We ran GGA-PBEsol on the band of the Si-O stretch of OH bonded to Si (mixed with the bend of OH bonded to Si; motion of the slab's own bonds; 5 modes per cell) at the reacting site before the step O-H* + SiH3(NiPr2) → O-SiH3* + HNiPr2 on Q³ α-cristobalite SiO$_{2}$(101) surface (4.9 SiOH nm⁻²) (simulation cell of 1.6 nm²) (remark: such values missed their lab check in r2SCAN+rVV10) and found that its intensity-weighted average harmonic wavenumber is 905 1/cm.